DFT results

| crystal | space group | system | functional | remark | result | expt. |
|---|---|---|---|---|---|---|
| monoclinic BaCrSiO5 | C2/c | - | PBE+U | - | max. atomic spin moment m_s 2.410 μB | - |
| TaW2Mo2C5 | P3m1 | P3m1 order with 7% unlike pairs | PBE | - | calculated band gap E_g 0.00 eV | - |
| β-SnS | Cmcm | +1.2% uniaxial strain along [001] | mBJ | - | calculated band gap E_g 0.79 eV | unstrained SnS (α, herzenbergite): band gap = 1.1 eV (bulk) |
| tetragonal RuSi2 | I4/mmm | - | PET-OMat-S (machine-learned potential) | - | total energy relative to the CaF₂-type structure 86.67 meV per atom | - |
| hexagonal ZnIn2SnO6 | P-6m2 | at 1.5 GPa | PBEsol | - | volume per atom 12.6 Å3/atom | - |
| tetragonal Cs2PbHgBr6 | P4/mmm | - | PET-OMat-S (machine-learned potential) | - | volume per atom 40.1 Å3/atom | - |
| tetragonal Y2NClI2 | P-4m2 | on the lattice of La2NClI2 | HSE06 | - | calculated minimum direct band gap 1.573 eV | - |
| hexagonal MoN | P63/mmc | - | AM05 | - | DOS within ~0.2 eV of E_F 0.371 states/eV per atom | - |
| TiFe | Pm-3m | +2.4% biaxial strain in the (001) plane | LDA | - | Fermi velocity averaged over the Fermi surface 4.057 10⁵ m/s | - |
| hexagonal CuIn2SnO6 | P-6m2 | - | revPBE | doubtful | near-E_F spin polarization 56.80 % | - |
| tetragonal TaVO4 | P-421m | - | PBEsol | - | DOS within ~0.4 eV of E_F 0.340 states/eV per atom; near-E_F spin polarization 92.81 % | - |
| rutile SnO2 | P42/mnm | - | PBE | doubtful: it includes the strain energy of another functional's geometry | total energy with respect to the P6222 structure -376.4 meV per atom | - |